{"formula": "ordered BaAl0.5In1.5O4", "sg": "P3", "xc": "MACE-MPA-0 (machine-learned potential)", "remark": "doubtful: the cell and its end members may not have kept one structure", "excess enthalpy over a mechanical mixture of P6322 BaAl2O4 and P6322 BaIn2O4 [meV atom⁻¹]": 7.917}